First-principles data

When an O atom (bonded to 1 In, 1 Ga and 2 Zn at 1.91 to 2.37 Å) in a-InGaZnO4 (cooling rate 270 K/ps) (non-defective cell, melt-quench realization 4) is calculated with r²SCAN with semicore states (remark: such values missed their lab check; a learned potential made the glass), the ¹⁷O C_Q is 5.38 MHz.